Relaxed structures from a DFT study of these cases:
- bulk polar (Pca21) Hf0.5Zr0.5O2; ordered alloy, stress-free
- bulk bcc W; stress-free
- a shorted capacitor of polar (Pca21) Hf0.5Zr0.5O2 (001) between W(110) electrodes; 8 cation planes thick, ordered alloy, bcc W strained to fit the film, abrupt single-domain model

They can include metastable forms, forms that only their symmetry keeps from distorting, and reference structures, such as a clean host or a free molecule. Many lattices were held, and may come from another functional. Learned potentials proposed many of the starting structures, and made any amorphous part.

A periodic stack of film and electrode (24 Hf, 96 O, 11 Ru, 44 W and 24 Zr atoms), relaxed in r2SCAN+rVV10 with its third lattice vector free:
199
Lattice="5.2453 0 0 0.0046 15.1053 0 0.1301 3.3791 31.3917" pbc="T T T"
Zr 2.519 7.566 0.023
Hf 5.095 10.03 0.08
O 3.37 0.944 0.647
O 0.743 6.633 0.575
O 3.374 10.999 0.635
O 0.751 1.567 0.737
O 3.423 5.982 0.739
O 0.804 11.631 0.799
O 1.395 8.996 1.119
O 4.008 13.611 1.143
O 4 3.538 1.172
O 1.356 4.048 1.172
O 4.03 8.622 1.2
O 1.37 14.106 1.163
Hf 0.162 2.617 2.489
Zr 2.787 4.939 2.519
Hf 0.158 7.623 2.469
Zr 2.761 10.028 2.49
Hf 0.165 12.717 2.5
Zr 2.778 15.066 2.475
O 1.929 6.683 3.11
O 4.542 10.996 3.148
O 4.553 0.92 3.172
O 1.93 1.665 3.166
O 4.564 5.941 3.181
O 1.918 11.729 3.191
O 3.866 3.577 3.736
O 1.216 3.999 3.732
O 3.842 8.63 3.706
O 1.191 9.025 3.683
O 3.851 13.672 3.715
O 1.216 14.086 3.726
Zr 2.443 2.61 5.041
Hf 5.069 4.949 5.027
Zr 2.449 7.648 5.005
Hf 5.065 9.996 4.996
Zr 2.444 12.697 5.034
Hf 5.063 15.029 5.019
O 3.289 5.911 5.636
O 3.3 10.956 5.64
O 3.294 0.881 5.666
O 0.66 1.641 5.681
O 0.667 6.676 5.657
O 0.664 11.713 5.676
O 4.013 8.614 6.237
O 1.368 9.038 6.23
O 4.006 3.578 6.27
O 1.361 4 6.265
O 4.011 13.651 6.267
O 1.362 14.078 6.268
Hf 0.158 2.623 7.547
Zr 2.782 4.966 7.55
Hf 0.162 7.667 7.521
Zr 2.784 10.011 7.531
Hf 0.168 12.704 7.546
Zr 2.789 15.032 7.563
O 1.941 6.714 8.14
O 4.564 0.901 8.203
O 1.94 1.675 8.161
O 4.57 5.937 8.172
O 4.571 10.974 8.172
O 1.945 11.752 8.159
O 3.866 3.581 8.794
O 1.221 4.005 8.787
O 3.867 8.62 8.76
O 1.221 9.045 8.769
O 3.874 13.648 8.805
O 1.228 14.082 8.808
Zr 2.448 7.657 10.046
Hf 5.069 10.002 10.041
Zr 2.442 2.605 10.071
Hf 5.062 4.947 10.054
Zr 2.437 12.699 10.091
Hf 5.059 15.013 10.085
O 3.276 10.934 10.642
O 0.643 1.657 10.685
O 3.275 5.896 10.653
O 0.649 6.692 10.661
O 0.648 11.739 10.685
O 3.276 15.962 10.68
O 3.999 3.568 11.323
O 1.35 4 11.307
O 4.003 8.613 11.275
O 1.361 9.043 11.298
O 3.995 13.634 11.348
O 1.348 14.09 11.349
Hf 0.158 7.663 12.525
Hf 0.167 2.591 12.574
Zr 2.785 4.943 12.568
Zr 2.792 10.038 12.563
Hf 0.187 12.709 12.609
Zr 2.803 15.032 12.629
O 1.976 1.71 13.139
O 1.954 6.725 13.113
O 4.63 10.919 13.116
O 2.003 11.816 13.11
O 4.591 5.897 13.152
O 4.622 15.935 13.155
O 1.243 4.004 13.831
O 3.891 8.596 13.778
O 1.229 9.042 13.832
O 3.869 3.534 13.86
O 3.916 13.618 13.9
O 1.265 14.103 13.906
Hf 5.029 4.895 15.028
Zr 2.443 7.65 14.996
Hf 5.05 10.011 15.042
Zr 2.389 2.6 15.127
Zr 2.45 12.723 15.146
Hf 5.055 15.014 15.136
O 3.198 10.866 15.421
O 0.529 1.755 15.523
O 0.582 11.824 15.476
O 3.183 15.87 15.486
O 3.239 5.86 15.553
O 0.617 6.682 15.608
O 3.922 8.61 16.252
O 1.245 4.057 16.375
O 1.35 8.975 16.418
O 3.933 3.609 16.456
O 3.964 13.613 16.489
O 1.27 14.119 16.49
Hf 5.302 7.598 17.363
Zr 2.83 10.064 17.475
Hf 0.206 12.522 17.504
Hf 0.154 2.623 17.572
Zr 2.73 5.002 17.552
O 4.824 10.605 17.616
Zr 2.784 15.142 17.551
O 2.044 1.907 17.699
O 2.161 11.925 17.665
O 4.637 15.912 17.801
O 3.552 6.768 18.009
O 0.947 5.969 18.199
Ru 5.109 10.159 19.821
Ru 1.175 4.551 19.907
Ru 0.752 7.154 19.939
Ru 2.33 11.653 19.878
Ru 4.434 15.914 19.95
Ru 1.797 16.938 19.89
Ru 3.842 3.555 19.97
Ru 2.546 8.902 19.989
Ru 4.769 13.119 20.016
Ru 2.119 14.209 20.033
Ru 3.386 6.336 20.067
W 0.337 3.065 21.928
W 4.546 8.574 21.872
W 1.617 10.03 21.944
W 4.027 11.349 21.874
W 2.651 4.482 22.013
W 5.011 5.812 21.983
W 1.211 12.721 22
W 3.609 14.172 22.04
W 0.763 15.486 21.956
W 3.165 16.853 21.995
W 2.139 7.221 22.051
W 3.099 9.297 24.143
W 4.089 3.765 24.192
W 1.21 5.147 24.182
W 3.598 6.53 24.179
W 0.703 7.928 24.166
W 0.225 10.659 24.165
W 2.643 12.018 24.168
W 5.035 13.4 24.193
W 2.175 14.787 24.209
W 4.566 16.153 24.222
W 1.701 17.509 24.201
W 2.149 7.214 26.345
W 0.237 3.095 26.434
W 2.618 4.451 26.374
W 5.032 5.837 26.358
W 4.512 8.603 26.368
W 1.664 9.974 26.382
W 4.051 11.312 26.406
W 1.194 12.683 26.38
W 3.578 14.059 26.404
W 0.739 15.479 26.443
W 3.113 16.826 26.438
W 3.541 6.439 28.432
W 0.767 7.943 28.442
W 4.022 3.866 28.518
W 5.085 13.4 28.52
W 2.255 14.699 28.475
W 1.111 5.158 28.617
W 3.108 9.187 28.613
W 0.178 10.496 28.619
W 2.61 11.864 28.617
W 1.666 17.622 28.626
W 4.541 16.038 28.677
O 1.484 13.329 29.886
O 4.322 12.093 29.984
O 3.485 17.577 29.984
O 0.817 6.749 30.135
O 3.422 7.62 30.142
O 0.713 16.757 30.23
Zr 2.532 6 31.345
Hf 5.166 8.296 31.334
Zr 2.553 16.05 31.343
Hf 5.19 18.428 31.373

A periodic stack of film and electrode (24 Hf, 96 O, 11 Ru, 44 W and 24 Zr atoms), relaxed in r2SCAN+rVV10 with its third lattice vector free:
199
Lattice="5.2453 0 0 0.0046 15.1053 0 0.0539 3.6869 31.675" pbc="T T T"
Hf 5.181 9.925 0.02
Zr 2.458 12.714 0.008
Hf 5.067 14.938 0.019
O 0.751 6.623 0.521
O 3.306 0.909 0.629
O 3.42 10.966 0.607
O 0.697 1.526 0.732
O 3.391 6.008 0.685
O 0.799 11.612 0.753
O 3.965 3.533 1.174
O 1.319 4.016 1.162
O 4.05 8.607 1.207
O 1.407 8.952 1.234
O 4.029 13.608 1.233
O 1.381 14.042 1.309
Hf 0.134 2.609 2.474
Zr 2.775 4.95 2.462
Hf 0.177 7.6 2.456
Zr 2.812 10.017 2.467
Hf 0.193 12.673 2.53
Zr 2.783 15.062 2.511
O 4.55 0.919 3.208
O 1.908 1.649 3.179
O 4.553 5.926 3.175
O 1.915 6.648 3.154
O 4.565 10.971 3.201
O 1.946 11.698 3.208
O 3.842 3.581 3.725
O 1.2 3.978 3.723
O 3.855 8.607 3.721
O 1.205 8.993 3.731
O 3.865 13.655 3.755
O 1.223 14.051 3.789
Zr 2.444 2.605 5.021
Hf 5.071 4.942 5.006
Zr 2.451 7.641 5.007
Hf 5.082 9.962 5.012
Zr 2.464 12.674 5.048
Hf 5.074 15.011 5.033
O 3.299 0.879 5.691
O 0.677 1.614 5.719
O 3.309 5.915 5.674
O 0.683 6.643 5.709
O 3.323 10.944 5.7
O 0.684 11.674 5.718
O 4.022 3.574 6.267
O 1.376 3.982 6.265
O 4.027 8.598 6.272
O 1.385 9.009 6.275
O 4.028 13.643 6.29
O 1.38 14.044 6.297
Hf 0.164 2.619 7.54
Zr 2.787 4.964 7.54
Hf 0.175 7.649 7.544
Zr 2.799 9.985 7.552
Hf 0.172 12.676 7.551
Zr 2.788 15.027 7.558
O 1.932 1.651 8.207
O 4.565 5.943 8.228
O 1.937 6.684 8.214
O 4.566 10.97 8.248
O 1.944 11.714 8.208
O 4.566 16.014 8.234
O 3.862 3.586 8.797
O 1.217 3.992 8.798
O 3.872 8.608 8.813
O 1.226 9.022 8.819
O 3.867 13.648 8.809
O 1.222 14.052 8.812
Zr 2.452 2.61 10.065
Hf 5.073 4.955 10.064
Zr 2.451 7.648 10.09
Hf 5.072 9.97 10.084
Zr 2.456 12.665 10.077
Hf 5.075 15.011 10.065
O 0.671 1.627 10.738
O 3.297 5.908 10.718
O 3.301 10.931 10.735
O 0.668 11.697 10.737
O 3.303 15.98 10.723
O 0.673 6.668 10.758
O 4.016 3.577 11.329
O 1.377 3.988 11.322
O 4.023 13.64 11.332
O 1.375 14.052 11.331
O 4.019 8.597 11.357
O 1.372 9.025 11.369
Hf 0.17 2.616 12.565
Zr 2.791 4.969 12.595
Hf 0.187 7.655 12.617
Zr 2.811 9.994 12.627
Hf 0.174 12.671 12.584
Zr 2.797 15.016 12.586
O 1.938 1.655 13.212
O 4.605 5.898 13.222
O 1.976 6.722 13.227
O 4.612 10.926 13.236
O 1.973 11.758 13.193
O 4.579 15.998 13.243
O 1.235 3.985 13.844
O 3.881 3.556 13.871
O 3.906 8.585 13.899
O 1.26 9.045 13.938
O 3.875 13.627 13.855
O 1.224 14.069 13.862
Zr 2.443 2.552 15.084
Hf 5.061 4.916 15.075
Hf 5.06 9.986 15.142
Zr 2.41 12.712 15.107
Hf 5.04 15.011 15.095
Zr 2.451 7.665 15.154
O 3.31 5.894 15.65
O 3.254 10.937 15.612
O 0.658 6.685 15.676
O 0.649 11.734 15.657
O 3.242 15.912 15.671
O 0.635 16.722 15.767
O 1.348 3.892 16.369
O 3.944 8.685 16.447
O 3.98 13.605 16.411
O 1.273 14.12 16.434
O 3.948 3.606 16.457
O 1.304 8.969 16.59
Hf 0.131 2.627 17.574
Zr 2.695 4.958 17.601
Hf 5.266 7.519 17.555
Zr 2.76 10.154 17.585
Hf 0.178 12.702 17.601
Zr 2.833 14.845 17.68
O 2.128 12.082 17.925
O 0.755 5.682 18.034
O 4.744 10.829 17.97
O 3.339 6.834 18.068
O 4.101 16.317 18.122
O 1.467 16.367 18.522
W 0.723 5.384 20.037
W 4.897 10.836 20.034
W 2.117 12.296 20.02
W 3.192 6.825 20.087
W 1.319 2.676 20.178
W 3.644 4.023 20.216
W 4.447 13.64 20.198
W 1.534 14.999 20.191
W 4.06 16.385 20.178
W 0.259 8.184 20.346
W 2.586 9.513 20.34
W 5.028 3.354 22.343
W 2.161 4.735 22.333
W 0.684 12.929 22.332
W 3.053 14.311 22.349
W 4.542 6.082 22.359
W 1.665 7.424 22.388
W 4.042 8.846 22.405
W 1.172 10.257 22.384
W 3.548 11.598 22.359
W 0.222 15.705 22.354
W 2.618 17.061 22.355
W 3.577 4.027 24.543
W 0.729 5.385 24.55
W 1.633 15.021 24.548
W 1.197 17.768 24.532
W 3.113 6.775 24.567
W 0.243 8.157 24.577
W 2.593 9.533 24.581
W 4.986 10.894 24.574
W 2.115 12.284 24.563
W 4.506 13.644 24.56
W 4.054 16.391 24.563
W 4.565 6.072 26.691
W 3.576 11.582 26.746
W 3.021 14.387 26.726
W 2.646 17.105 26.729
W 5.035 3.377 26.761
W 2.158 4.715 26.813
W 1.683 7.428 26.799
W 4.006 8.865 26.799
W 0.669 12.973 26.797
W 0.24 15.71 26.822
W 1.174 10.183 26.86
Ru 3.251 6.529 28.744
Ru 0.287 8.274 28.747
Ru 4.29 13.662 28.723
Ru 1.05 17.394 28.655
Ru 3.688 3.899 28.839
Ru 2.039 11.793 28.755
Ru 3.727 16.249 28.843
Ru 0.622 5.563 28.855
Ru 4.716 10.913 28.883
Ru 1.584 14.493 28.882
Ru 2.783 9.178 29.01
O 4.206 12.336 30.344
O 0.629 7.025 30.429
O 3.287 7.775 30.438
O 1.595 13.04 30.438
O 3.688 17.651 30.374
O 1.058 17.413 30.621
Zr 2.382 6.278 31.615
Hf 5.044 8.585 31.601
Zr 2.574 11.389 31.598
